Simulation summary

Compound & Symmetry & System & Method & Remark & Result & measured \\
\hline
tetragonal W$_{2}$CoPt & I4/mmm & - & EAM (force field) & - & lowest ω$_{opt}$(Γ) (< 0 if imaginary) 95.72 cm^-1 & - \\
trigonal RbLiHgF$_{6}$ & P312 & - & PET-MAD-S 1.6 (machine-learned potential) & - & Hill shear modulus 9.63 GPa; E$_{Hill}$ 25.82 GPa; elastic stiffness constant C$_{11}$ 40.98 GPa; elastic stiffness constant C$_{12}$ 22.97 GPa; elastic stiffness constant C$_{13}$ 18.46 GPa; elastic stiffness constant C$_{33}$ 41.43 GPa & - \\
Mg2ScSn3 & Cmmm & - & OFR2 & - & DOS near E$_{F}$ (about ±0.2 eV) 0.457 states/eV per atom & - \\
GaAl3PAs3 & Amm2 & In substituting for Al (next to 4 As), 1 in 18 & M06-SX & - & theoretical largest energy gap near the Fermi level 2.131 eV; theoretical gap between the highest occupied and lowest unoccupied levels 2.131 eV & - \\
tetragonal Cs$_{3}$LaI$_{6}$ & P4$_{2}$/m & substitutional Y impurity at the La site (YLa), 1 in 4 & LDA & doubtful: it includes the strain energy of another functional's geometry & substitution energy E$_{sub}$ 0.16 eV & - \\
trigonal FeCo$_{3}$Pd$_{2}$ & P3m1 & (11$\bar{2}$0) surface, 7.8 Å film & HSEsol & - & electron work function 4.35 eV & - \\
rhombohedral chromium aluminum carbide & R$\bar{3}$m & (11$\bar{2}$0) surface, 5.6 Å film & HSE12s & - & theoretical band gap E$_{g}$ 0.00 eV & bulk Cr2AlC (MAX phase): band gap 0 eV (metallic, no gap) \\
YLuCl2Br4 & C2 & - & HSE12s & doubtful: it includes the strain energy of another functional's geometry & mixing enthalpy with respect to C2/m YClBr$_{2}$ and C2/m LuClBr$_{2}$ 0.105 meV per atom & - \\